Calculated properties

compound	space group	method	result
CaNbPt	F-43m	DFT-r2SCAN	V/N 23.2 Å³/atom
LiAlSn$_{2}$As$_{4}$	I-4	r2SCAN+rVV10	formation enthalpy -0.35 eV atom⁻¹